| Formula | Space group | Method | Remark | Result |
|---|---|---|---|---|
| rhombohedral Ti5InC4 | R-3m, rhombohedral | r²SCAN | - | ρ 5.53 g/cm^3; energy relative to competing phases 14 meV atom⁻¹; cohesive energy (E_coh) 6.54 eV per atom; total DOS at the Fermi energy 0.22 per eV per atom |
| Lu2UO6 | P42/mnm | GGA-PBE | - | total magnetic moment per atom 0.00 Bohr magnetons per atom |
| cubic AuInPb | F-43m, cubic | r²SCAN | - | energy relative to competing phases 41 meV atom⁻¹ |
| hexagonal MnTcI6 | P-62m, hexagonal | r2SCAN+U+rVV10 | - | cell volume per atom 36.3 Å³ per atom |
| orthorhombic LuZr2Ga3 | Cmcm, orthorhombic | r²SCAN | - | cell volume per atom 20.1 Å³ per atom |
| orthorhombic CsUF7 | Pmmn, orthorhombic | r²SCAN | - | enthalpy of formation -3.46 eV per atom |
| monoclinic KCuFeF6 | Cc, monoclinic | r²SCAN | - | ρ 3.29 g/cm^3; energy relative to competing phases 29 meV atom⁻¹; cohesive energy (E_coh) 4.10 eV per atom |
| BaZr(BO3)2 | R-3 | r2SCANh | - | total magnetic moment per atom 0.00 Bohr magnetons per atom |
| orthorhombic Cs3Sm2Cu2Se6 | Cmmm, orthorhombic | the learned potential PET-OMat, at its own relaxed structure and not DFT's | - | volume after relaxation with a machine-learning potential only 30.56 Å³ per atom; MLIP formation energy of the MLIP-relaxed structure -1.224 eV per atom; MLIP hull distance at the MLIP-optimized geometry 51 meV atom⁻¹ |
| double perovskite Ba2MnWO6 | - | r2SCAN+U | - | enthalpy of formation -2.79 eV per atom |
| tetragonal EuRe2Os2B4 | P-4, tetragonal | r²SCAN | - | ρ 13.63 g/cm^3; energy relative to competing phases 48 meV atom⁻¹; cohesive energy (E_coh) 6.82 eV per atom; total DOS at the Fermi energy 0.36 per eV per atom |
| MnMoTeO6 | P21212 | r2SCAN+U+rVV10 | - | maximum atomic magnetic moment μ_max 4.20 μ_B; J_s 0.00 T; energetic preference for ferromagnetism over the lowest-lying alternative ordering -10 meV per magnetic atom |
| tetragonal TiBe2Si2 | I4/mmm, tetragonal | GGA-PBE | - | total magnetic moment per atom 0.00 Bohr magnetons per atom |
| rhombohedral NiTcO3 | R-3, rhombohedral | r2SCAN+U | the magnetic order is undecided | total magnetic moment per atom 0.00 Bohr magnetons per atom |
| orthorhombic TiCoH4 | Cmcm, orthorhombic | r²SCAN | - | cell volume per atom 6.5 Å³ per atom |
| Li6AlN3 | C2/m | GGA-PBE | - | enthalpy of formation -0.55 eV per atom |